DFT results

According to PBE, Na2OsS4 [P-62m] has an atomic volume of 20.6 Å3/atom.

At the PBE level, LaBiRu2O6 [R3] shows an atomic volume of 12.6 Å3/atom.

According to PBEsol, C14 YOs2 has an atomic volume of 17.5 Å3/atom.

According to r2SCAN, In2Al3BN6 [P3m1] has an atomic volume of 11.3 Å3/atom.